ωB97M-V//r2SCAN+rVV10 gives an inhibitor layer of ethanethiol (bound by EtSH + OH* → C2H5S* + H2O) on amorphous Al2O3 with 7.2 OH per nm² (1.11 nm² cell) (remark: r2SCAN+rVV10 missed its lab check on layers' densities and losses; one patch of a glass that a learned potential made; the full layer is unfavourable at 200 °C and 100 Pa; the slab has a lower form) a θ_sat, until sites run out or further molecules gain over 0.5 eV less than the first of 4.5 molecules per nm².
RPBE//r2SCAN+rVV10 predicts that an inhibitor layer of 1-hexyne (bound by BuCCH → C6H9* + ½ H2) on clean Mo(110) (surface cell area 1.54 nm²) (remark: r2SCAN+rVV10 missed its lab check on layers' densities and losses) has a θ_sat, until sites run out or further molecules gain over 2.0 eV less than the first of 4.6 molecules per nm².
ωB97M-V//r2SCAN+rVV10 gives an inhibitor layer of (dimethylamino)trimethylsilane (bound by SiMe3(NMe2) + F* → C2H6N* + SiC3H9F) on non-crystalline HfO2 with an areal fluorine density of 6.7 atoms nm⁻² (surface cell area 1.19 nm²) (remark: r2SCAN+rVV10 missed its lab check on layers' densities and losses; another form might fill its gaps; one patch of a glass that a learned potential made; the slab has a lower form; this layer may not form) a θ_sat, until sites run out or further molecules gain over 0.8 eV less than the first of 2.5 molecules per nm².
r2SCAN+rVV10 gives an inhibitor layer of 1-hexene (bound by BuCHCH2 → C6H11* + ½ H2) on clean Cu(111) (surface cell area 1.48 nm²) (remark: this method missed its lab check on layers' densities and losses; the full layer is unfavourable at 200 °C and 100 Pa) a θ_sat, until sites run out or further molecules gain over 0.5 eV less than the first of 2.7 molecules per nm².
ωB97M-V//r2SCAN+rVV10 gives an inhibitor layer of acetylacetone (enol) (bound by Hacac → C5H7O2* + H*, opening a bond of the surface) on OH-terminated amorphous SiO2 (4.1 OH nm⁻²) (surface cell area 1.45 nm²) (remark: r2SCAN+rVV10 missed its lab check on layers' densities and losses; one more molecule would fit; one patch of a glass that a learned potential made; the slab has a lower form; this layer may not form) a θ_sat, until sites run out or further molecules gain over 0.7 eV less than the first of 0.7 molecules per nm².
optB88-vdW//r2SCAN+rVV10 gives an inhibitor layer of bis(dimethylamino)dimethylsilane (bound by SiMe2(NMe2)2 → SiC6H17N2* + ½ H2) on clean Ru(0001) (surface cell area 1.57 nm²) (remark: r2SCAN+rVV10 missed its lab check on layers' densities and losses) a θ_sat, until sites run out or further molecules gain over 1.5 eV less than the first of 1.9 molecules per nm².
optB88-vdW//r2SCAN+rVV10 gives an inhibitor layer of butylamine (bound by BuNH2 → C4H10N* + ½ H2) on clean W(110) (surface cell area 1.48 nm²) (remark: r2SCAN+rVV10 missed its lab check on layers' densities and losses; this form may be reached only by further steps) a θ_sat, until sites run out or further molecules gain over 1.1 eV less than the first of 6.1 molecules per nm².
ωB97M-V//r2SCAN+rVV10 predicts that an inhibitor layer of (dimethylamino)trimethylsilane (bound by SiMe3(NMe2) + H* → SiC3H9* + C2H7N) on hexagonal La2O3(0001) surface with a hydroxyl density of 10.0 OH/nm² (surface cell area 1.20 nm²) (remark: r2SCAN+rVV10 missed its lab check on layers' densities and losses; the slab has a lower form; this layer may not form) has a θ_sat, until sites run out or further molecules gain over 0.5 eV less than the first of 2.5 molecules per nm².